Crystal  Space group  Case  Method  Remark  Result
intermetallic Zr5AlSn3  P6_3/mcm, no. 193  r2SCAN-optimized geometry  r2SCAN+SOC + Boltzmann transport with a constant mean free path  the same calculation in r2SCAN missed its lab check; so anisotropic that a polycrystal's value can lie far from the mean  ordinary low-field Hall coefficient RH for B ∥ a at 295 K (negative for electrons) -0.387 ×10⁻¹⁰ m³/C; low-field ordinary Hall coefficient RH at 295 K for B ∥ c 5.34 ×10⁻¹⁰ m³/C; ordinary RH at 295 K (low-field limit, directional average, negative if electron-like) 1.52 ×10⁻¹⁰ m³/C
AlHCl* → AlCl* + H* on Al/Ir-terminated IrAl(110)  -  -  harmonic transition-state theory on r2SCAN+rVV10//rev-vdW-DF2  the same calculation in rev-vdW-DF2 missed its lab check on barriers  log10 kb (s⁻¹ per site, unit coverages) at 300 °C 11.1
amorphous-phase In2O3  -  O atom (of those within 4 Å) whose 1s level changes most at an O vacancy holding two H (charge 0)  r2SCAN meta-GGA  such values missed their lab check; a learned potential made the glass; some sites aren't minima in HSE06; some sites include a lasting rearrangement of the glass  ¹⁷O C_Q magnitude (mean of 4 sites) 3.75 MHz; smallest absolute ¹⁷O quadrupole coupling constant C_Q among 4 sites 2.67 MHz; upper end of the range of ¹⁷O C_Q magnitudes across 4 sites 5.52 MHz; site-to-site variation in the absolute ¹⁷O quadrupole coupling constant C_Q (1σ, 4 sites) 1.23 MHz
Al/Rh-terminated RhAl(110) with one Rh atom 4.3 Å below the surface replaced by Mg  -  -  rev-vdW-DF2  -  Δz of Mg from the topmost clean-surface atoms (positive outward) -4.26 Å; Δr(Mg) relative to the lattice site 0.08 Å; nearest-neighbor Mg–Al distance 2.67 Å; nearest-neighbor Mg–Rh distance 2.87 Å; Mg Bader charge 1.49 e; largest atomic displacement in the host lattice 0.16 Å
amorphous InGaZnO4 (cooled at 270 K/ps)  -  O atom (bonded to 1 In and 2 Ga at 1.78 to 2.11 Å), defect-free, quenched sample 5  LAK on r2SCAN geometries  such values missed their lab check; a learned potential made the glass  ¹⁷O NMR quadrupolar coupling parameter C_Q 5.04 MHz
elementary step COOH* + * → CO2* + H* on RuAl(100) with Al termination  -  -  r2SCAN+rVV10//rev-vdW-DF2  the same calculation in rev-vdW-DF2 missed its lab check  activation energy (Ea) relative to the adsorbed reactant state 1.17 eV
the reaction dmbd* + O* → CH3C(CH)C(CH2)CH3* + OH* on Ru(10-11)  -  dmbd: 2,3-dimethylbutadiene  optB88-vdW//rev-vdW-DF2  the same calculation in rev-vdW-DF2 missed its lab check  Ea relative to separately adsorbed reactants 1.25 eV
hydroxylated m-ZrO2(-111) with 4.5 × 10¹⁴ bridging OH/cm²  -  MoCl5 adsorbed on a full inhibitor layer of butanethiol (bound by BuSH + OH* → C4H9S* + H2O; 3.0 per nm²), less one molecule per cell,, 1.33 nm² supercell  r2SCAN+rVV10  not checked against measurements  E_ads of the molecule (negative = bound) -2.29 eV